HSE06 predicts that neutral indium on the titanium site (InTi) in Ti2In2N (R-3m) (supercell size: 35 atoms) has a DOS near E_F (about ±0.4 eV) of 0.327 states/eV per atom. r2SCAN+rVV10 gives PdSn5 (Fmmm) a DOS near E_F (about ±0.4 eV) of 0.423 states/eV per atom. HISS predicts that W3MoRu12 (Pmm2) has a DOS near E_F (about ±0.4 eV) of 0.843 states/eV per atom. r2SCAN+rVV10 predicts that selenium substituting for tellurium (SeTe) (site 1 of 2) in Sc4SiTe3 (I4/mmm) (on 1 of 15 sublattice sites) has a DOS near E_F (about ±0.4 eV) of 0.442 states/eV per atom. PBEsol gives neutral platinum on the aluminum site (PtAl) in Y2PtAl (P4/mmm) (supercell size: 32 atoms) a DOS near E_F (about ±0.4 eV) of 0.525 states/eV per atom. HSE06 gives a neutral molybdenum interstitial (Mo_i) in BaMoO3 (P6_3/mmc) (supercell size: 40 atoms) a DOS near E_F (about ±0.4 eV) of 0.240 states/eV per atom. PBEsol predicts that silver substituting for copper (AgCu) in CuCr2O4 (I4_1/amd) (on 1 of 4 sublattice sites) has a DOS near E_F (about ±0.4 eV) of 0.520 states/eV per atom, a spin polarization near the Fermi level of 98.11 %, a net spin magnetisation per cell of 20 μ_B and a largest local spin magnetic moment μ_spin of 2.294 μ_B. HSE06 predicts that Ba2MgGa4Al3 (P-4m2) has a DOS near E_F (about ±0.4 eV) of 0.259 states/eV per atom. OFR2 gives Cl substituting for Te in Sc2TeSe (P63/mmc) (1 in 8) a DOS near E_F (about ±0.4 eV) of 0.531 states/eV per atom. r²SCAN predicts that TaTiMoPt (I4/mmm) has a DOS near E_F (about ±0.4 eV) of 0.666 states/eV per atom and an energy of mixing ΔE_mix (reference states: Ti2MoPt and Ta2MoPt, both in space group P4/mmm) of -23.64 meV/atom. HSE06 predicts that Mn2FePtNi4 (P-1) has a DOS near E_F (about ±0.4 eV) of 0.308 states/eV per atom, a spin polarization near the Fermi level of -30.66 % and a largest local spin magnetic moment μ_spin of 3.894 μ_B. HISS gives L12 TiRh3 a DOS near E_F (about ±0.4 eV) of 0.540 states/eV per atom. PBEsol predicts that As substituting for Te (3-fold site) in Rb2Cu2HfTe4 (C2/m) (4.17% As) has a DOS near E_F (about ±0.4 eV) of 0.168 states/eV per atom. PBEsol predicts that a neutral fluorine interstitial (F_i) in VF3 (Pm-3m) (supercell size: 32 atoms) has a DOS near E_F (about ±0.4 eV) of 0.701 states/eV per atom, a spin polarization near the Fermi level of 91.04 %, a net spin magnetisation per cell of 15 μ_B and a largest local spin magnetic moment μ_spin of 1.536 μ_B. PBEsol predicts that titanium substituting for niobium (TiNb) in Ta5NbRh2 (P-4m2) (on 1 of 4 sublattice sites) has a DOS near E_F (about ±0.4 eV) of 0.682 states/eV per atom. r²SCAN predicts that a neutral carbon interstitial (C_i) in NiCu6Zn (P4/mmm) (supercell size: 32 atoms) has a DOS near E_F (about ±0.4 eV) of 0.326 states/eV per atom. PBEsol predicts that Ag substituting for Zr in ZrTe (P-6m2) (1 in 18) has a DOS near E_F (about ±0.4 eV) of 0.406 states/eV per atom. PBEsol predicts that indium substituting for aluminum (InAl) in Pt4Pd3Al (C2/m) (on 1 of 4 sublattice sites) has a DOS near E_F (about ±0.4 eV) of 0.978 states/eV per atom. r2SCAN+rVV10 predicts that Nb2Ni3 (C2/m) has a DOS near E_F (about ±0.4 eV) of 0.941 states/eV per atom. r2SCAN+SOC gives beryllium at a substitutional site (BeAu) in body-centered cubic Au (on 1 of 32 sublattice sites) a DOS near E_F (about ±0.4 eV) of 0.285 states/eV per atom. HSE06 predicts that zinc substituting for palladium (Zn_Pd) in VPdNi4 (F-43m) (on 1 of 4 sublattice sites) has a DOS near E_F (about ±0.4 eV) of 0.600 states/eV per atom. r2SCAN+rVV10 predicts that Ti8Ni2CuAg (I4/mmm) has a DOS near E_F (about ±0.4 eV) of 0.685 states/eV per atom and an energy of mixing ΔE_mix (reference states: Ti4NiCu and Ti4NiAg, both in space group P4/mmm) of 12.89 meV/atom. HSE06 gives vanadium substituting for tantalum in TiTaCo2Al4 (P4mm) (on 1 of 4 sublattice sites) a DOS near E_F (about ±0.4 eV) of 0.424 states/eV per atom. r2SCAN+D3(BJ) predicts that As (Imma) has a DOS near E_F (about ±0.4 eV) of 0.087 states/eV per atom.